Calculated properties

Task: estimate the PET-MAD-S 1.6 (machine-learned potential) result for Al₅InN₆ in C2/m.
Answer: volume 9.0 Å³/atom

Task: estimate the PET-OMat-S+D3(BJ) (machine-learned potential) result for ordered Sc₀.₆In₀.₄N in C2/m.
Answer: volume 11.8 Å³/atom

Q: What does MEAM (force field) give for TiCo in P4/mmm?
A: The volume is 12.5 Å³/atom.

Q: What does EAM (force field) give for NiPt in R3̄m?
A: The volume is 12.7 Å³/atom.